Calculated properties

Within r2SCAN, an O atom (bonded to 2 Ga and 1 Zn; 2.68 Å from the defect) at interstitial H (charge -1; as H on metal; nearest metals Ga at 1.6 Å, Zn at 1.7 Å, Zn at 2.7 Å, Ga at 2.7 Å and Ga at 3.2 Å) in amorphous Ga-Zn oxide (Ga:Zn = 1:1) (remark: such values missed their lab check; a learned potential made the glass; usually not the lowest form at this charge; includes a lasting rearrangement of the glass) is found to have a NQCC C_Q for ¹⁷O of 5.58 MHz and a quadrupolar asymmetry parameter η$_{Q}$ of 0.51.
The band of the symmetric Sn-H stretch of SnH3 bonded to Ge (one mode per cell) at the reacting site after the step SnH4(g) → SnH3* + H* (at neighbouring atoms of two dimers in one row (bare Ge and bare Ge)) on bare Si(001)-2×1 (cell area 2.4 nm²) was studied in rev-vdW-DF2 (remark: the product may have lower forms), where its mean bond distance of the stretching bonds equals 1.725 Å.
Within RPBE ΔSCF on r2SCAN+rVV10 geometries, a C atom (in C3H9Si; bonded to 3 H and Si, and to Ta of the surface; one of 2 alike) of reacted SiMe3Cl (split into C3H9Si (on Ta) and Cl (on Ta)) on Ta(110) (clean surface) (at a coverage of 0.81/nm²) (remark: its lab check passed, but had no case like this; other products may be lower) is found to have an E$_{B}$(C 1s) (E$_{F}$ = 0, calibrated to one experimental line) of 283.96 eV.
Vanadium diffusing by the vacancy mechanism in titanium trialuminide (I4/mmm, #139) (V substituting for Al together with an Al vacancy as the initial state, whose lowest-energy solute-vacancy complex places V on an Ti site) was studied in r2SCAN, where its QTAIM charge of V in the ground-state configuration equals 0.27 e, its m_V, lowest-energy state equals 1.52 μ_B, its defect-induced volume change upon relaxation, lowest-energy state equals -2.9 Å^3, its nearest vanadium-aluminum separation in the lowest-energy state equals 2.63 Å and its nearest vanadium-titanium separation in the lowest-energy state equals 2.71 Å.
A Ta interstitial defect in silicon carbodiimide nitride (Aea2, #41) was studied in r2SCAN (remark: the spin is unsure; a lower state may be missing), where its unpaired-electron count n$_{unp}$ at a net charge of +4 equals 1, its unpaired-electron count n$_{unp}$ at a net charge of +3 equals 0.0, its unpaired-electron count n$_{unp}$ at a net charge of +2 equals 1, its unpaired-electron count n$_{unp}$ at a net charge of +1 equals 0.0, its unpaired-electron count n$_{unp}$ at a net charge of 0 equals 1 and its unpaired-electron count n$_{unp}$ at a net charge of -1 equals 0.0.
Within a mean-field microkinetic model on RPBE//rev-vdW-DF2 (worse than guessing on published processes), HCOOH-based thermal ALD of iridium on Ir(211) from the acetylacetonate precursor Ir(C$_{2}$H$_{4}$)$_{2}$(acac) (doses: 10 Pa for 2 s then 100 Pa for 10 s, with 5 s purges, acac: acetylacetonate) (remark: this model missed its lab check; every site acts as a step edge in the model; the model has no sink for the precursor's carbon, so any that stays limits growth; no growth of Ir; that may be false, as this functional puts deposition too far uphill) is found to have a net Ir loading per cycle at T = 300 °C of 0.10 atoms/nm².
The reaction S(g) → S(surface) on initially bare CoSi2(111), ending in a Si-Co-Si trilayer, after adsorbing 16.4 S per nm² (1.10 nm² cell) was studied in RPBE//r2SCAN+rVV10 (remark: not checked against measurements; a rebuilt layer, which a real surface needn't reach), where its average reaction energy from zero to this coverage equals -3.56 eV.
Ga on C's site in 3C-SiC (F-43m) (charge +1, 2 unpaired electrons, no free-carrier scattering, 1e20 defects/cm³) was studied in r2SCAN + T-matrix and Boltzmann transport (remark: this method missed its lab check on dopants that give free carriers; the defect's scattering is probably a little low; leaves out scattering by the defect's spin or reorientation; rough, as its electronic state depends on the k-points), where its average inverse phonon lifetime due to defects at 2 THz equals 1.8 ns⁻¹, its average inverse phonon lifetime due to defects at 3 THz equals 22 ns⁻¹, its average inverse phonon lifetime due to defects at 4 THz equals 530 ns⁻¹, its average inverse phonon lifetime due to defects at 6 THz equals 320 ns⁻¹, its average inverse phonon lifetime due to defects at 8 THz equals 190 ns⁻¹ and its average inverse phonon lifetime due to defects at 12 THz equals 150 ns⁻¹.
Within r2SCAN, an O atom (bonded to 2 In, 1 Ga and 1 Zn; 2.85 Å from the defect) at an O vacancy (charge +2; the missing O was bonded to 2 In and 2 Zn; nearest metals In at 2.4 Å, In at 2.4 Å, Zn at 2.6 Å, Zn at 3.4 Å and Zn at 3.5 Å) in amorphous In-Ga-Zn oxide (In:Ga:Zn = 2:1:3) (remark: not checked against measurements; a learned potential made the glass; without the cell's charged background, about 0.2 eV higher per unit of positive charge; with the core hole its sign may differ) is found to have an initial-state O 1s core-level binding energy shift relative to the O average in the defect-free film of -0.07 eV and an O 1s binding energy shift without final-state effects, relative to the same atom in the absence of the defect of 0.09 eV.
An O atom (bonded to 1 Ga and 2 Zn; 3.79 Å from the defect) at an O vacancy holding two H (charge 0; as two H on metals; the missing O was bonded to 2 Ga and 1 Zn; nearest metals Zn at 1.7 Å, Ga at 2.3 Å, Ga at 2.3 Å, Zn at 3.4 Å and Ga at 3.4 Å) in a-GaZnO (Ga:Zn = 1:2) was studied in r2SCAN (remark: such values missed their lab check; a learned potential made the glass), where its NQCC C_Q for ¹⁷O equals 4.36 MHz and its quadrupolar asymmetry parameter η$_{Q}$ equals 0.31.
One impact of a neutral 25 eV Cl atom on β-Si$_{3}$N$_{4}$(0001), bare and reconstructed (incident along the normal, aimed at a point 0.1 Å from the highest Si atom, on a line that passes 0.10 Å from Si 0.6 Å below the top and 1.66 Å from N at the top, slab at 0 K, at the moment of the greatest force on the projectile) was studied in PBEsol on r2SCAN geometries (remark: not checked against measurements; one trajectory, not a mean), where its system potential energy measured from that of the unperturbed target and the free projectile equals 13.35 eV.
the gas-phase ion-pair formation e⁻ + AsH2(NiPr2) → AsH2⁻ + NiPr2⁺ (rearranged) + e⁻ was studied in PBE0-D3(BJ)//ωB97X-D3(BJ) (remark: not checked against measurements), where its reaction threshold energy from thermochemistry at 0 K equals 5.56 eV.
Within r2SCAN, beryllium (P6$_{3}$/mmc, #194) (under [0001] uniaxial tensile stress) is found to have an E$_{strain}$ at tensile strain ε = 1% of 1.0 meV per atom, an E$_{strain}$ at tensile strain ε = 2.5% of 6.0 meV per atom, an E$_{strain}$ at tensile strain ε = 5% of 22.9 meV per atom, an E$_{strain}$ at tensile strain ε = 7.5% of 46.3 meV per atom, an E$_{strain}$ at tensile strain ε = 10% of 73.2 meV per atom and an E$_{strain}$ at tensile strain ε = 12.5% of 102.1 meV per atom.
Within transition-state theory on r2SCAN+rVV10, the etch step CHF3(g) → CHF2 (on 1 As) + F (on 1 Ga) (CHF3 breaking its C-F bond) on bare (110) surface of In$_{0.5}$Ga$_{0.5}$As (1.46 nm² surface cell) (remark: not checked against measurements; the alloy is an ordered stand-in) is found to have a log10 of the elementary-step rate per free surface site in s⁻¹ from the gas at p = 1 Torr and T = 25 °C of -12.6, a log10 of the elementary-step rate per free surface site in s⁻¹ from the gas at p = 1 Torr and T = 250 °C of -6.5, a log10 of the elementary-step rate per free surface site in s⁻¹ from the gas at p = 1 Torr and T = 600 °C of -3.0, a log10 of the rate constant in s⁻¹ for reaction from the adsorbed state at 25 °C of -6.8, a log10 of the rate constant in s⁻¹ for reaction from the adsorbed state at 250 °C of 1.1 and a log10 of the rate constant in s⁻¹ for reaction from the adsorbed state at 600 °C of 5.4.
a Pca2_1 Hf$_{0.5}$Zr$_{0.5}$O$_{2}$ (011) slab in vacuum (8 cation layers) (P$_{s}$ along c, interleaved Hf and Zr atomic layers, H⁺(ads) on the negative surface and OH⁻(ads) on the positive, 1 each per 37 Å² cell) was studied in HSE06 on r2SCAN+rVV10 geometries (remark: not checked against measurements; the bare film is only metastable; sensitive to the arrangement of H), where its change in ionization potential relative to the bare film (from the bulk VBM, averaged over both surfaces) equals 0.57 eV.
An O atom (bonded to 2 In and 1 Ga at 1.84 to 2.13 Å) in amorphous In-Ga-Zn-O (In:Ga:Zn = 3:2:1) (pristine structure from quench run 3) was studied in r2SCAN (remark: such values missed their lab check; a learned potential made the glass), where its NQCC C_Q for ¹⁷O equals 5.21 MHz and its quadrupolar asymmetry parameter η$_{Q}$ equals 0.60.
Within r2SCAN, Al on Ge's site next to Al on Ge's site in rutile GeO2 (P42/mnm) (in its lowest form at each charge) (remark: the pair may not be bound; not checked against measurements) is found to have a V$_{rel}$ (q = -2, E$_{F}$ = VBM) of 0.5 Å^3, a relaxation volume in charge state -2 with the Fermi level at the conduction band minimum of -16.0 Å^3, a strain derivative of the defect formation energy, dE_f/dε, for biaxial tension in the (001) plane, q = -2, E$_{F}$ at the VBM of -26 meV/% and a dE_f/dε (uniaxial stress ∥ [100], tensile ε > 0, q = -2, E$_{F}$ = E$_{VBM}$) of -7 meV/%.
Within r2SCAN on r2SCAN+rVV10 geometries, 2H-phase MoS$_{2}$ (P63/mmc) with 4.17% Re-for-Mo substitution (dopant concentration 7.7×10²⁰ cm⁻³) (layered bulk crystal, periodic neutral dopants, pristine r2SCAN+rVV10 cell, no SOC) (remark: the same calculation in HSE06 missed its lab check) is found to have a calculated doping-induced band gap change between the host-like band edges of -0.012 eV.
An H atom (of a hydroxyl; nearest O at 1.017 and 1.59 Å; its O has Zn at 2.02 Å (which has 4 O), In at 2.19 Å (6 O), In at 2.25 Å (6 O)) at interstitial H (charge +1; as a hydroxyl; nearest metals Ga at 2.5 Å, In at 2.6 Å, Zn at 2.7 Å, In at 2.8 Å and Ga at 2.8 Å) in amorphous In-Ga-Zn-O (In:Ga:Zn = 2:3:1) was studied in HSE06 on r2SCAN geometries (remark: such values missed their lab check, which had only other elements; a learned potential made the glass), where its C_Q (e²qQ/h) of ²H equals 0.155 MHz and its quadrupolar asymmetry parameter η$_{Q}$ equals 0.06.
Within HSE06-D3(BJ)//r2SCAN+rVV10, the etch step *TiCl + HCl(g) → *TiCl-Cl + H (on 1 O) (HCl splitting its H-Cl bond; once the site has reacted with 1 HCl) on bare TiO$_{2}$-terminated tetragonal SrTiO$_{3}$(001) (1.21 nm² surface cell) (remark: not checked against measurements; other bonds change too; the product isn't quite the equation's) is found to have an E(product) − E(separated reactants) of -1.75 eV.
Within PBEsol on HSE06 geometries, Ge replacing Y paired with a vacant Y site in cubic yttrium(III) oxide (charge -1, spin 1/2, on the Y site with 6 O at a mean 2.28 Å and the Y site with 6 O at a mean 2.28 Å, about C1 symmetry, nucleus: O with 1 Ge at 1.81 Å and 3 Y at 2.49 to 2.67 Å, 2.68 Å from the atom with the most spin) (remark: this charge is never the stable one) is found to have a Fermi contact hyperfine coupling a$_{iso}$ of ¹⁷O of -8.74 MHz, an electron–nuclear dipolar coupling constant T for ¹⁷O (A∥ = A$_{iso}$ + 2T) of -17.1 MHz, a ¹⁷O quadrupole coupling constant of -5.69 MHz and a Voronoi spin population of the atom of 0.108 electrons.
Within r2SCAN, interstitial B at the coincidence interface of B20 CoSi(001) with Ta-terminated WC-type TaN(0001) (one impurity atom per 1.54 nm², near-coincidence match of 8:21 surface cells, in-plane rotation 0°, misfit accommodated by straining TaN -0.5% and -1.5%) (remark: not checked against measurements; an idealized interface, with no sites tried inside the TaN; r2SCAN probably overstates its magnetism; the host has moments that may be an artifact; the interface was relaxed in a higher electronic state; the conductor would break within itself first) is found to have a bulk-to-free-surface segregation energy of an interstitial solute, bulk CoSi to TaN fracture surface (negative ⇒ segregation favoured) of -2.83 eV.
Within dielectric-dependent r2SCAN hybrid on r2SCAN geometries, Ni interstitial at the 90° Shockley partial dislocation in germanium (Fd$\bar{3}$m, #227) (Burgers vector 1/6⟨112⟩, line along ⟨110⟩, glide plane (111), core structure: glide set, with the double-period reconstruction, one defect per 16.1 Å of line) (remark: the same calculation in r2SCAN missed its lab check in Si; an electronic state is unsure) is found to have an E$_{b}$ to the dislocation (q = 0, E$_{b}$ > 0 attractive) of 0.68 eV.
Within DD-r2SCAN, C replacing Al paired with Cl replacing O in corundum (aluminium oxide) (ground-state structure at each charge state q) (remark: not checked against measurements) is found to have a V$_{rel}$ (q = +2, E$_{F}$ = VBM) of 14.2 Å^3, a relaxation volume in charge state +2 with the Fermi level at the conduction band minimum of 30.3 Å^3, a strain derivative of the defect formation energy, dE_f/dε, for biaxial tension in the (001) plane, q = +2, E$_{F}$ at the VBM of 9 meV/%, a strain sensitivity of the defect formation energy under [100] uniaxial tensile stress, signed minimum over orientations (q = +2, Fermi level at VBM) of -36 meV/% and a formation energy change per unit tensile strain under [100] uniaxial stress, highest value over orientations, q = +2, E$_{F}$ at the valence band maximum of 73 meV/%.